Simulation summary

YCu2 (Imma) was studied in r²SCAN, quasi-harmonic to first order, where its mean linear thermal expansion at 300 K by r2SCAN equals 15.67 10⁻⁶/K, its mean linear thermal expansion from 300 to 1000 K by r2SCAN equals 16.1 10⁻⁶/K, its mean Grüneisen parameter at 300 K by r2SCAN equals 1.71 and its thermal pressure coefficient at 300 K by r2SCAN equals 3.92 MPa/K.

cubic Sc4C3 (scandium carbide) (I-43d) was studied in r²SCAN, quasi-harmonic to first order, where its mean linear thermal expansion at 300 K by r2SCAN equals 8.9 10⁻⁶/K, its mean linear thermal expansion from 300 to 1000 K by r2SCAN equals 10.0 10⁻⁶/K, its mean Grüneisen parameter at 300 K by r2SCAN equals 1.26 and its thermal pressure coefficient at 300 K by r2SCAN equals 3.07 MPa/K.

two-layer pseudowollastonite (CaSiO3) (C2/c) was studied in r²SCAN, quasi-harmonic to first order, where its mean linear thermal expansion at 300 K by r2SCAN equals 12.9 10⁻⁶/K, its mean linear thermal expansion from 300 to 1000 K by r2SCAN equals 14.2 10⁻⁶/K, its mean Grüneisen parameter at 300 K by r2SCAN equals 1.51 and its thermal pressure coefficient at 300 K by r2SCAN equals 3.26 MPa/K. Experimentally, it has a linear thermal expansion coefficient of 9.9 10⁻⁶/K (α, 298 to 773 K).

tetragonal Hf2ZrSi2 (hafnium zirconium silicide) (P4/mbm) was studied in r²SCAN, quasi-harmonic to first order, where its mean linear thermal expansion at 300 K by r2SCAN equals 7.2 10⁻⁶/K, its mean linear thermal expansion from 300 to 1000 K by r2SCAN equals 7.8 10⁻⁶/K, its mean Grüneisen parameter at 300 K by r2SCAN equals 1.46 and its thermal pressure coefficient at 300 K by r2SCAN equals 3.06 MPa/K.

Within r²SCAN, quasi-harmonic to first order, rhombohedral Sc5N4 (scandium nitride) (R-3m) is found to have a mean linear thermal expansion at 300 K by r2SCAN of 7.0 10⁻⁶/K, a mean linear thermal expansion from 300 to 1000 K by r2SCAN of 8.2 10⁻⁶/K, a mean Grüneisen parameter at 300 K by r2SCAN of 1.24 and a thermal pressure coefficient at 300 K by r2SCAN of 3.11 MPa/K.

orthorhombic Ca2NiRh4B4 (calcium nickel rhodium boride) (Fmmm) was studied in r²SCAN, quasi-harmonic to first order, where its mean linear thermal expansion at 300 K by r2SCAN equals 8.4 10⁻⁶/K, its mean linear thermal expansion from 300 to 1000 K by r2SCAN equals 9.7 10⁻⁶/K, its mean Grüneisen parameter at 300 K by r2SCAN equals 1.48 and its thermal pressure coefficient at 300 K by r2SCAN equals 3.87 MPa/K.

Within r²SCAN, quasi-harmonic to first order, orthorhombic FePt5 intermetallic (Cmmm) is found to have a mean linear thermal expansion at 300 K by r2SCAN of 9.5 10⁻⁶/K, a mean linear thermal expansion from 300 to 1000 K by r2SCAN of 9.8 10⁻⁶/K, a mean Grüneisen parameter at 300 K by r2SCAN of 2.61 and a thermal pressure coefficient at 300 K by r2SCAN of 7.13 MPa/K.

L10 MnPd (P4/mmm) was studied in r²SCAN, quasi-harmonic to first order, where its mean linear thermal expansion at 300 K by r2SCAN equals 12.7 10⁻⁶/K, its mean linear thermal expansion from 300 to 1000 K by r2SCAN equals 13.3 10⁻⁶/K, its mean Grüneisen parameter at 300 K by r2SCAN equals 1.97 and its thermal pressure coefficient at 300 K by r2SCAN equals 5.26 MPa/K.

Within r²SCAN+rVV10, quasi-harmonic to first order, zinc-blende CdTe (F-43m) is found to have a mean linear thermal expansion at 300 K by r2SCAN of 4.4 10⁻⁶/K, a mean linear thermal expansion from 300 to 1000 K by r2SCAN of 4.6 10⁻⁶/K, a mean Grüneisen parameter at 300 K by r2SCAN of 0.47 and a thermal pressure coefficient at 300 K by r2SCAN of 0.55 MPa/K. In experiments on it, the linear thermal expansion coefficient is 5 10⁻⁶/K (298 K, approximate value) and the Grüneisen parameter is -0.85 (zincblende, low-temperature limit, from thermal expansion).

monoclinic lanthanum(III) tungstate (La2W3O12) (C2/c) was studied in r²SCAN, quasi-harmonic to first order, where its mean linear thermal expansion at 300 K by r2SCAN equals 6.4 10⁻⁶/K, its mean linear thermal expansion from 300 to 1000 K by r2SCAN equals 7.2 10⁻⁶/K, its mean Grüneisen parameter at 300 K by r2SCAN equals 0.58, its thermal pressure coefficient at 300 K by r2SCAN equals 1.18 MPa/K, its thermal expansion along a at 300 K by r2SCAN equals 1.5 10⁻⁶/K and its thermal expansion along b at 300 K by r2SCAN equals 9.4 10⁻⁶/K.

FeB-type hafnium monosilicide (Pnma) was studied in r²SCAN, quasi-harmonic to first order, where its mean linear thermal expansion at 300 K by r2SCAN equals 7.5 10⁻⁶/K, its mean linear thermal expansion from 300 to 1000 K by r2SCAN equals 8.15 10⁻⁶/K, its mean Grüneisen parameter at 300 K by r2SCAN equals 1.61 and its thermal pressure coefficient at 300 K by r2SCAN equals 3.49 MPa/K.

spinel zinc gallate (Fd-3m) was studied in r²SCAN, quasi-harmonic to first order, where its mean linear thermal expansion at 300 K by r2SCAN equals 6.7 10⁻⁶/K, its mean linear thermal expansion from 300 to 1000 K by r2SCAN equals 8.3 10⁻⁶/K, its mean Grüneisen parameter at 300 K by r2SCAN equals 1.28 and its thermal pressure coefficient at 300 K by r2SCAN equals 3.86 MPa/K.